First-principles data

| Crystal | Symmetry | Case | Theory | Remark | Diffusion barrier of oxygen vacancies along the easiest route [eV] |
|---|---|---|---|---|---|
| Sn5O6 | P2/c | ion: O, by: vacancy, directions: 1 | r2SCAN+rVV10 (on a learned potential's structures, which DFT didn't relax again where its forces were small, with any size correction from that potential's own relaxations) | - | 0.29 |
| Li4MoO5 | P-1 | ion: O, by: vacancy, directions: 1 | r2SCAN+U (on a learned potential's structures, which DFT didn't relax again where its forces were small, with any size correction from that potential's own relaxations) | - | 2.00 |
| CuB2O4 (copper(II) metaborate) | I-42d | ion: O, by: vacancy, directions: 1 | r2SCAN+U (on a learned potential's structures, which DFT didn't relax again where its forces were small, with any size correction from that potential's own relaxations) | - | 1.29 |
| O4 Pb2 Th1 | I4/mmm | ion: O, by: vacancy, directions: 1 | r2SCAN+rVV10 (on a learned potential's structures, which DFT didn't relax again where its forces were small, with any size correction from that potential's own relaxations) | - | 0.40 |
| YSn2O3Cl | P4/nmm | ion: O, by: vacancy, directions: 1 | r2SCAN (on a learned potential's structures, which DFT didn't relax again where its forces were small, with any size correction from that potential's own relaxations) | - | 0.28 |
| Ca1 O3 Sn2 | Pnma | - | r2SCAN+rVV10 (on a learned potential's structures, which DFT didn't relax again where its forces were small, with any size correction from that potential's own relaxations) | here with no correction for the supercell's size | 0.61 |
| Ag1 La1 O7 Ta2 | Imma | ion: O, by: vacancy, directions: 1 | r2SCAN (on a learned potential's structures, which DFT didn't relax again where its forces were small, with any size correction from that potential's own relaxations) | - | 2.04 |
| Hf2O3Se | P4/nmm | ion: O, by: vacancy, directions: 1 | r2SCAN+rVV10 (on a learned potential's structures, which DFT didn't relax again where its forces were small, with any size correction from that potential's own relaxations) | here with no correction for the supercell's size | 0.33 |
| ZnWO4 (zinc tungsten oxide) | P2/c | ion: O, by: vacancy, directions: 1 | r2SCAN (on a learned potential's structures, which DFT didn't relax again where its forces were small, with any size correction from that potential's own relaxations) | here with no correction for the supercell's size | 0.93 |
| Hf1 O4 Sn2 | P21/c | ion: O, by: vacancy, directions: 1 | r2SCAN+rVV10 (on a learned potential's structures, which DFT didn't relax again where its forces were small, with any size correction from that potential's own relaxations) | - | 0.33 |
| Mg4 Ni1 O5 | Fdd2 | ion: O, by: vacancy, directions: 1 | r2SCAN (on a learned potential's structures, which DFT didn't relax again where its forces were small, with any size correction from that potential's own relaxations) | - | 0.54 |
| K3 O4 Sb1 | P2/c | ion: O, by: vacancy, directions: 1 | r2SCAN (on a learned potential's structures, which DFT didn't relax again where its forces were small, with any size correction from that potential's own relaxations) | - | 0.69 |
| ThTi2O6 | C2/m | ion: O, by: vacancy, directions: 1 | r2SCAN+rVV10 (on a learned potential's structures, which DFT didn't relax again where its forces were small, with any size correction from that potential's own relaxations) | here with no correction for the supercell's size | 0.33 |
| danburite (CaSi2B2O8) | - | ion: O, by: vacancy, directions: 1 | r2SCAN (on a learned potential's structures, which DFT didn't relax again where its forces were small, with any size correction from that potential's own relaxations) | - | 2.37 |
| Ga1 Gd1 O5 Ti1 | Pbam | ion: O, by: vacancy, directions: 1 | r2SCAN+U (on a learned potential's structures, which DFT didn't relax again where its forces were small, with any size correction from that potential's own relaxations) | here with no correction for the supercell's size | 1.85 |
| α-zinc orthosilicate | - | - | r2SCAN (on a learned potential's structures, which DFT didn't relax again where its forces were small, with any size correction from that potential's own relaxations) | - | 2.31 |